GW (G0W0@r²SCAN) run on antifluorite K2Se finished: calculated minimum direct energy gap = 4.18 eV, QP renormalization factor Z_VBM = 0.77, spectral weight of the quasiparticle peak at the CBM = 0.83, calculated band gap with SOC = 4.00 eV, calculated minimum vertical band gap in the presence of SOC = 4.09 eV
HSE06 hybrid DFT run on RbPbMn2Cl8 [No. 147] finished: calculated minimum direct energy gap = 0.72 eV, calculated band gap with SOC = 0.63 eV
HSE06 hybrid DFT run on C26H32Cl2N4NiO2 [No. 2] finished: calculated minimum direct energy gap = 4.24 eV
HSE06 hybrid DFT run on CsU2O6 [No. 74] finished: calculated minimum direct energy gap = 2.88 eV
r2SCAN meta-GGA run on Y6CmO12 [No. 148] finished: calculated minimum direct energy gap = 1.01 eV
HSE06 hybrid DFT run on Cs3KV2Br9 [C2/m] finished: calculated minimum direct energy gap = 0.82 eV
HSE06 hybrid DFT run on LiCuF6 [No. 15] finished: calculated minimum direct energy gap = 2.37 eV, calculated band gap with SOC = 2.26 eV
HSE06 hybrid DFT run on CsSiBO4 [No. 33] finished: calculated minimum direct energy gap = 7.18 eV, calculated band gap with SOC = 7.17 eV
HSE06 hybrid DFT run on Li4YOsO6 [No. 5] finished: calculated minimum direct energy gap = 2.93 eV
HSE06 hybrid DFT run on Na2Cu2HfSe4 [No. 12] finished: calculated minimum direct energy gap = 0.62 eV, calculated band gap with SOC = 0.61 eV, calculated minimum vertical band gap in the presence of SOC = 0.61 eV
HSE06 hybrid DFT run on Nd2Cu2O2SeS [No. 99] (remark: 4f levels left out) finished: calculated minimum direct energy gap = 2.67 eV
HSE06 hybrid DFT run on KNaHfBr6 [P-31c] finished: calculated minimum direct energy gap = 4.67 eV, calculated band gap with SOC = 4.49 eV, calculated minimum vertical band gap in the presence of SOC = 4.49 eV